Calculated properties

r2SCAN predicts that Pd3AuIn5Sn3 [Cm, No. 8] (with the lattice vectors of Cu3AuIn5Sn3) has a DOS near E_F (about ±0.4 eV) of 0.325 states/eV per atom.

r2SCAN gives W2CoCuAl4 [R-3m, No. 166] a mass per unit volume of 9.038 g cm⁻³, an average nearest-neighbor distance of 2.496 Å, a length of lattice vector a of 4.319 Å, a lattice parameter c of 20.41 Å and a mean W-site bond distance (CN = 14) of 2.797 Å.